Simulation summary

Compound & System & Method & Remark & Emission width at 0 K (electron capture at charge 0) [eV] & Emission width at 0 K (hole capture at charge -1) [eV] \\
\hline
diamond cubic Si & substitutional Al paired with substitutional Ga (AlSi–GaSi), spin magnetic moments of 0 and 1 μB in charge states 0 and -1, respectively & HSE & such values missed their lab check & 0.21 & 0.14 \\